Computed values

compound	symmetry	system	functional	remark	result
Ta₃NbCo₂Si₄	C2, no. 5	-	PBEsol	doubtful: it relaxed to a cell whose proportions differ from the given one's by over 8%	average DOS within approximately ±0.4 eV of the Fermi level 0.580 states/eV per atom; polycrystalline shear modulus in the Voigt-Reuss-Hill approximation 140.8 GPa; VRH Young's modulus 351.9 GPa; Γ-point frequency of the computational cell's topmost phonon branch 500.4 cm^-1; E_mix (ref. Nb₂CoSi₂ and Ta₂CoSi₂, both Immm) -1.111 meV atom⁻¹; νH 0.249
VIr8	I4/mmm	-	rev-vdW-DF2	-	average DOS within approximately ±0.4 eV of the Fermi level 0.894 states/eV per atom
ScPd₄ZnGa₂	Immm, no. 71	-	MS1	-	average DOS within approximately ±0.4 eV of the Fermi level 0.355 states/eV per atom
La2Y4Sn3N2	I-4m2	-	SCAN	-	average DOS within approximately ±0.4 eV of the Fermi level 0.187 states/eV per atom
Sc₅Ir₃	P6₃/mcm, no. 193	neutral Ir monovacancy, 32 atoms per supercell	r²SCAN	-	average DOS within approximately ±0.4 eV of the Fermi level 0.803 states/eV per atom
NbW₃MoC₅	P3m1, no. 156	neutral C monovacancy (site 3 of 5), 40 atoms per supercell	r²SCAN	-	average DOS within approximately ±0.4 eV of the Fermi level 0.279 states/eV per atom
Ir₄Rh	R3̄m, no. 166	neutral O interstitial, 35 atoms per supercell	PBEsol	-	average DOS within approximately ±0.4 eV of the Fermi level 0.979 states/eV per atom
HfTiSi	Pnma, no. 62	-	HSE06	-	average DOS within approximately ±0.4 eV of the Fermi level 0.594 states/eV per atom
Cu₃BiSe₄	Pmn2₁, no. 31	-	r2SCAN+D3(BJ)+SOC	-	average DOS within approximately ±0.4 eV of the Fermi level 0.609 states/eV per atom
Sc₅Co₂Au	Fmmm, no. 69	-	r²SCAN	-	average DOS within approximately ±0.4 eV of the Fermi level 0.974 states/eV per atom
TaNb₁₄Rh	P4/mmm, no. 123	-	r²SCAN	-	average DOS within approximately ±0.4 eV of the Fermi level 1.113 states/eV per atom
MnNiSe₂	P3̄m1, no. 164	-	r2SCAN+rVV10	-	average DOS within approximately ±0.4 eV of the Fermi level 0.605 states/eV per atom; spin polarisation near the Fermi level -25.18 %; maximum spin magnetic moment on a single atom 4.544 μB
CaRuO₃	P6₃22, no. 182	-	PBEsol	-	average DOS within approximately ±0.4 eV of the Fermi level 0.568 states/eV per atom; polycrystalline shear modulus in the Voigt-Reuss-Hill approximation 54.72 GPa; VRH Young's modulus 142.1 GPa; elastic stiffness c11 153.8 GPa; elastic stiffness c12 83.85 GPa; elastic stiffness c13 64.81 GPa
LaRhBN	P4/nmm, no. 129	-	PBEsol	-	average DOS within approximately ±0.4 eV of the Fermi level 0.215 states/eV per atom
Fe₂SSe	P4mm, no. 99	-	r2SCAN+D3(BJ)	-	average DOS within approximately ±0.4 eV of the Fermi level 0.628 states/eV per atom
HfCo₄Ag	F4̄3m, no. 216	-	HSE06	-	average DOS within approximately ±0.4 eV of the Fermi level 0.412 states/eV per atom; spin polarisation near the Fermi level -17.53 %; maximum spin magnetic moment on a single atom 1.926 μB